Simulation summary

- Mg2O(OH)2 (P-3m1): r²SCAN+rVV10 net spin moment 0.00 μB/atom
- AgCd2AlS4 (I-42m), (110) surface: r²SCAN+rVV10 surface energy σ 0.65 J/m2
- orthorhombic Ba2ScO3F (Immm, no. 71): DFT (r2SCAN) average volume per atom 16.5 Å³/atom
- CsCl-type zirconium cobalt, (210) slab: DFT (r2SCAN) electron work function 3.92 eV
- orthorhombic Sc4ZnS2 (Cmcm, no. 63): DFT (r2SCAN) net spin moment 0.00 μB/atom
- orthorhombic Hf10In3Sb3 (Fmm2, no. 42): r²SCAN+rVV10 calculated band gap 0.00 eV
- Co3Sn7 (Im-3m): DFT (r2SCAN) E_ads(H) from r2SCAN -0.338 eV, E_ads of CO (r2SCAN) -2.06 eV, r2SCAN adsorption energy of H relative to that of CO 1.73 eV
- hexagonal V2Cu3Sb4 (P6_3/mmc, no. 194), (21-30) slab: DFT (r2SCAN) electron work function 4.67 eV
- monoclinic titanyl sulfate (C2/c, no. 15), (010) slab: DFT (r2SCAN) ionisation energy 8.36 eV
- triclinic Ga3Rh(NO2)4(NO3)16 (P1, no. 1): r²SCAN+rVV10 E_f -0.43 eV per atom
- Cd2SeS (P3m1), (11-20) surface: r²SCAN+rVV10 semilocal EA 4.70 eV, VBM depth below vacuum (semi-local functional) 5.94 eV
- orthorhombic Ba2PrGaS5 (Fmmm, no. 69), (101) slab: DFT (r2SCAN) surface energy σ 0.54 J/m2
- Y5Ir2O12 (C2/m), (11-2) surface: r²SCAN+rVV10 surface energy σ 1.23 J/m2
- Ga2GeTe (I-42d): hybrid DFT (HSE06) calculated minimum direct band gap 1.14 eV, calculated band gap including spin-orbit coupling 0.95 eV
- orthorhombic ordered Sn0.5Ge0.5O2 (Cmmm, no. 65): derived from HSE06, and from the study of doping limits (r²SCAN, against HSE06's band edges) doping-limit window width 3.91 eV
- rhombohedral Be15VS16 (R3m, no. 160): DFT (r2SCAN) average volume per atom 14.9 Å³/atom